Simulation summary

gas-phase reaction Rh(cod)Cp → RhCp + cod, cod: 1,5-cyclooctadiene | ωB97M(2)//PBE0-D3(BJ) (remark: not checked against measurements) | reaction enthalpy at 298 K: 398.8 kJ/mol
gas-phase reaction CH2CHCHO → CH2CHCO + H | optB88-vdW//PBE0-D3(BJ) | reaction enthalpy at 298 K: 356.6 kJ/mol
vapor-phase oxidative addition (OA) step IrCl(CO)3 + SiH4 → IrH(SiH3)Cl(CO)3 | CCSD(T)//ωB97X-D3(BJ) (remark: the same calculation in ωB97M-V missed its lab check on transition metals' reaction enthalpies) | reaction enthalpy at 298 K: -53.7 kJ/mol
the gas-phase reaction Rh(CH2CHCH2)3 → Rh(CH2CHCH2)2 + CH2CHCH2 | r2SCAN+rVV10//PBE0-D3(BJ) (remark: not checked against measurements) | reaction enthalpy at 298 K: 214.6 kJ/mol
gas-phase reaction Rh(hfac)(C2H4)2 + H2 → RhH(C2H4)2 + Hhfac, hfac: hexafluoroacetylacetonato | CCSD(T)//PBE0-D3(BJ) (remark: not checked against measurements) | reaction enthalpy at 298 K: 160.3 kJ/mol
the gas-phase reaction SnMe4 + NH3 → SnMe3(NH2) + CH4 | ωB97M-V//PBE0-D3(BJ) (remark: not checked against measurements) | reaction enthalpy at 298 K: -20.6 kJ/mol | Gibbs energy of reaction at 298 K and 1 bar: -24 kJ/mol | Gibbs energy of reaction at 500 K and 1 bar: -27 kJ/mol | Gibbs energy of reaction at 700 K and 1 bar: -29 kJ/mol
gas-phase reaction Zn(C2H5)Cl → ZnCl + C2H5 | ωB97M(2)//PBE0-D3(BJ) (remark: not checked against measurements) | reaction enthalpy at 298 K: 294.6 kJ/mol
gas-phase reaction NH2CH2CH2NH2 → CH2CHNH2 + NH3 | CCSD(T)//PBE0-D3(BJ) (remark: not checked against measurements) | reaction enthalpy at 298 K: 30.0 kJ/mol